When BCl2 on Mo(111) is calculated with rev-vdW-DF2, the shortest Cl–Mo bond length between adsorbate and surface is 2.56 Å, the shortest B–Mo bond length between adsorbate and surface is 2.15 Å and the max. Cl-B bond length (adsorbate) is 1.90 Å.